DFT results

At the vdW-DF-cx level, IrNa$_{4}$S$_{4}$ (C2/m) (remark: not the ground state) shows an electronic DOS in a window of about ±0.2 eV centered on the Fermi energy of 1.251 states/eV per atom and a maximum local spin moment of 0.000 μ_B. According to LDA, TiS2 (P63mc) has an elastic modulus C$_{44}$ of 11.07 GPa and a Hill-averaged Poisson ratio of 0.257. According to PBEsol, RhCaS$_{3}$ (Cmcm) has a mean atomic volume of 17.5 Å³/atom. At the r2SCAN level, TaS$_{2}$H (R3m) shows a direction-averaged hole mass m$_{h}$ (harmonic mean) of 0.838 m_0.